An O atom (bonded to 4 In at 2.15 to 2.28 Å) in amorphous ternary oxide containing indium and gallium in a mole ratio of 3 to 1 (quenched, defect-free, sample ID 6) was studied in HSE06 on r2SCAN geometries (remark: such values missed their lab check; a learned potential made the glass), where its quadrupole coupling C_Q of ¹⁷O equals 3.22 MHz.

Within LAK on r2SCAN geometries, an O atom (bonded to 2 In and 2 Ga; to 1 In and 2 Ga without the defect; 3.42 Å from the defect) at an O vacancy (charge 0; the missing O was bonded to 2 Ga and 1 Zn; nearest metals Ga at 0.9 Å, Ga at 2.0 Å, Zn at 2.2 Å, Zn at 2.9 Å and Ga at 3.2 Å) in In-Ga-Zn oxide (amorphous, 2:3:1 metal atomic ratio) (remark: such values missed their lab check; a learned potential made the glass; includes a lasting rearrangement of the glass; the sign means little, as η is near 1) is found to have a quadrupole coupling C_Q of ¹⁷O of -2.28 MHz.